DFT results

## c-Si, substitutional nickel dopant, charge-neutral
r2SCAN meta-GGA results
remark: rough, as its electronic state depends on the k-points
distance from Ni to Si (the 2 nearest Si): 2.22 Å
distance from Ni to Si (the 3rd to 4th nearest Si): 2.26 Å